First-principles data

We ran HSE12s on a (001) film of LuVO4 (about 8 Å thick (on the ordered crystal's own axes), with S for the outermost O) and found that its electron affinity χ is 5.33 eV.
When a tetragonal YScN$_{2}$(001) slab (No. 141) (11.6 Å slab) is calculated with rev-vdW-DF2, the electron affinity χ is 3.43 eV.